DFT results

Within DFT (r2SCAN), the Y-Ga-Sn compound Y5GaSn2 (space group No. 140) is found to have a magnetization M of 0.4 Bohr magnetons per atom.
Within DFT (r2SCAN), Tb2ZrSe5 (terbium zirconium selenide) (space group No. 62) is found to have a shear modulus G of 39 GPa and a Young's modulus (Y) of 101 GPa.
Within r2SCAN+rVV10, the (201) face of Mn-Pd compound Mn3Pd7 (space group No. 12) is found to have a γ_surf of 2.1 J m⁻².
Within DFT (r2SCAN), the Sr-Pd-Au compound Sr3Pd2Au9 (space group No. 71) is found to have an E_form of -0.6 eV atom⁻¹.
the Ru-Rh compound Ru3Rh7 (space group No. 12) was studied in DFT (r2SCAN), where its E_form equals 0.0 eV atom⁻¹.
Cu2Se4SiZn (space group No. 31) was studied in r2SCAN+rVV10, where its density equals 5.34 g/cm³, its energy above the lowest-energy combination of other phases equals 2 meV atom⁻¹ and its atomization energy per atom equals 3.67 eV atom⁻¹. When Cu2Se4SiZn (Pmn21) is measured, the density is 5.22 g/cm³ (orthorhombic wurtz-stannite, observed).
Within Meep, on r2SCAN, TbAu2TlAs2 (space group P63/mmc) is found to have a wire-grid ER (365 nm) of 32.0 dB and a wire-grid pass-axis transmission (365 nm) of 64 %.
Bi3TeSe2 (space group P-3m1) was studied in HSE06+D3, where its density equals 8.56 g/cm³ and its energy above the lowest-energy combination of other phases equals 2 meV atom⁻¹.
the Zr-Ni-Zn compound ZrNi2Zn3 (space group No. 44) (spin-orbit: if heavy) was studied in phonons alone in r2SCAN, at 300 K, where its phonon contribution to the electrical resistivity at 300 K equals 31.81 micro-ohm cm and its electron mean free path λ at 300 K (r2SCAN, with any SOC correction) equals 11.2 nm.
GaMoO2 (gallium molybdenum oxide) (space group No. 13) was studied in DFT (r2SCAN), where its magnetization M equals 0.0 Bohr magnetons per atom.
The (111) face of Pd-Au compound PdAu3 (space group No. 139) was studied in r2SCAN+rVV10, where its γ_surf equals 1.6 J m⁻².
CuAl3P2Te2 (space group P-4m2) was studied in DFT (r2SCAN), where its volume per atom equals 24 A^3/atom.
BiCu3Ni4O12 (bismuth copper nickel oxide) (space group No. 204) was studied in DFT (r2SCAN), where its bulk modulus B0 equals 220 GPa.
GeSe2 (space group No. 43) was studied in AMSET (on r2SCAN's bands), where its electron mobility in the photodiode equals 9.8 cm²/(V s) and its photodiode hole mobility μh equals 1.2 cm²/(V s).
Ga2UO6 (gallium uranium oxide) (space group No. 162) was studied in r2SCAN+U, where its four-phonon contribution to the total scattering rate of heat-carrying phonons at 300 K (BTE, r2SCAN+U) equals 2.6 %.
BrF3RbSb (space group No. 2) was studied in HSE06+D3, where its calculated minimum direct band gap equals 4.98 eV, its calculated band gap in the presence of spin-orbit coupling equals 4.72 eV, its density equals 4.40 g/cm³ and its energy above the lowest-energy combination of other phases equals -17 meV atom⁻¹. Experiment gives it a density of 4.23 g/cm³ (triclinic, single crystal, measured density).